Within r²SCAN+rVV10, the reaction N-H* + MoCl5 → N-MoCl4* + HCl at a full inhibitor layer of dichlorodimethylsilane (bound by SiMe2Cl2 + H* → SiC2H6Cl* + HCl; 2.6 per nm²), less one molecule per cell, on amorphous Si3N4 with 4.3 NH2 and 4.3 NH per nm² (1.16 nm² cell) (remark: one patch of a glass that a learned potential made; the slab has a lower form) is found to have a Bader charge of the reacting N atom at the transition state of -1.56 e, a Bader charge of the reacting H atom at the transition state of 0.43 e, a Bader charge of the reacting Mo atom at the transition state of 2.15 e and a Bader charge of the reacting Cl atom at the transition state of -0.58 e.

a slab model of the tetragonal Hf₀.₅Zr₀.₅O₂ (101) surface (P42/nmc, free-standing, 10 cation layers) (pristine surface, alternating planes of hafnium and zirconium, indexed using lattice parameters 3.6, 3.6 and 5.2 Å) was studied in r²SCAN+rVV10 (remark: the same calculation in HSE06 missed its lab check; the k-mesh can miss a band edge), where its E_vac − E_VBM(bulk) averaged over both surfaces equals 7.60 eV.

Within ωB97X-D3(BJ), an intermediate in the gas-phase exchange of ligands between RhCl₃ and BH₃ to give RhHCl₂ and BH₂Cl (2S+1 = 1, both reactant-side and product-side bonds present) is found to have a bond length d_Rh–B of the additional bond between the two reacting species of 2.03 angstrom, a Rh-B MBO (additional reactant–reactant bond) of 0.49, a bond length d_Rh–H of the additional bond between the two reacting species of 1.81 angstrom, a Rh-H MBO (additional reactant–reactant bond) of 0.29 and a net Hirshfeld charge on the first reactant moiety of 0.03 e.

Within ωB97M-V/C-PCM//B3LYP-D4 with no outer waters and a literature proton hydration energy, the aqueous half-reaction [Au(H2O)4]³⁺ + 2 e⁻ ⇌ [Au(H2O)2]⁺ + 2 H2O (remark: the same calculation in ωB97M-V/SMD missed its lab check) is found to have a standard reduction potential E° versus the standard hydrogen electrode of 3.08 V.

Within HSE06 ΔSCF on r²SCAN geometries, an interstitial hydrogen atom neighboring a chlorine-on-carbon substitution in 4H-silicon carbide (4H polytype, charge 0, on the C site with 4 Si at 1.88 to 1.90 Å, atom: Cl with 4 Si at 2.21 to 2.61 Å, part of the defect) (remark: such values missed their lab check, which had only other elements) is found to have a Cl 2p core-level shift with respect to Cl_C in the +3 charge state of -1.91 eV.

Within PBEsol, a vacancy on the silicon sublattice in niobium disilicide (space group P6₂22) (remark: the same calculation in r2SCAN missed its lab check on diffusion in compounds) is found to have an effective energy of formation of the defect at 300 °C, stoichiometric crystal of 2.50 eV.

the gas-phase dissociative ionization e⁻ + MoCl5(SH) → MoCl4(SH)⁺ (as loosely held pieces) + Cl + 2 e⁻ was studied in r²SCAN-D4//ωB97X-D3(BJ) (remark: not checked against measurements), where its thermochemical threshold Eth(0 K) equals 9.54 eV.

the pre-reactive complex for gas-phase ligand exchange between WCl₆ and AlH₃ to form WHCl₅ and AlH₂Cl (in the singlet electronic state) was studied in ωB97M-V//ωB97X-D3(BJ) (remark: not checked against measurements), where its relative enthalpy at 298 K (vs. separated reactants) equals -29.6 kJ/mol.

The ligand transfer F* + TiCl4 → Cl* + TiFCl3, which hands Cl to a top Al atom (originally bonded to 5 F) on α-AlF3(11-20) (1.39 nm² cell) was studied in rev-vdW-DF2//r²SCAN+rVV10 (remark: not checked against measurements), where its energy of the separated products relative to the separated reactants equals 0.08 eV, its reaction energy to the adsorbed products, referenced to the separated reactants, excluding desorption equals -1.20 eV and its desorption energy of the volatile product equals 1.27 eV.

Within transition-state theory on optB88-vdW//r²SCAN+rVV10, the reaction O-H* + AlMe2(OiPr) → O-AlMe2* + iPrOH (AlMe2(OiPr) = isopropoxodimethylaluminium) at a full inhibitor layer of (dimethylamino)trimethylsilane (bound by SiMe3(NMe2) + H* → SiC3H9* + C2H7N; 2.8 per nm²), less one molecule per cell, on amorphous SiO2 with 4.1 OH per nm² (1.45 nm² cell, gas at 10 Pa) (remark: not checked against measurements; one patch of a glass that a learned potential made; the slab has a lower form; with estimated vibrations) is found to have an activation energy from the local Arrhenius slope for gaseous product desorption at 250 °C of 0.63 eV and a log10 of the desorption rate constant of the gaseous product in s⁻¹ at 250 °C of 10.9.

The reaction CoCp(CO)2 → Co(C5H5)(CO)* + CO* (CoCp(CO)2 = dicarbonyl(cyclopentadienyl)cobalt) at a full inhibitor layer of acetylacetone (enol) (bound by Hacac → C5H7O2* + ½ H2; 2.5 per nm²), less one molecule per cell, on clean Ru(0001) surface (10 Pa gas pressure, 1.57 nm² cell) was studied in transition-state theory on optB88-vdW//r²SCAN+rVV10 (remark: not checked against measurements; from a constrained structure, not a true saddle; with estimated vibrations), where its base-10 logarithm of the reactive sticking coefficient, 250 °C equals 0.0.

Pt5 Si1 Tl1 (space group P4/mmm) (cell and coordinates from the r²SCAN meta-GGA) was studied in r²SCAN + spin-orbit coupling + Boltzmann transport with a constant mean free path (remark: not checked against measurements), where its transverse orbital magnetoresistance Δρ/ρ at Bλ = 100 T nm (averaged over three axes) equals 1.2 %, its transverse orbital magnetoresistance Δρ/ρ at Bλ = 1000 T nm (averaged over three axes) equals 38 %, its orbital LMR at B × MFP = 100 T nm (mean of three axes) equals 0.34 % and its orbital LMR at B × MFP = 1000 T nm (mean of three axes) equals 10 %.